Computed values

| Formula | Symmetry | System | Method | Ionization potential [eV] |
|---|---|---|---|---|
| trigonal Pb3Se2Te | P-3m1 | (11-20) face, 8.8 Å thick film | vdW-DF3-opt2 | 4.95 |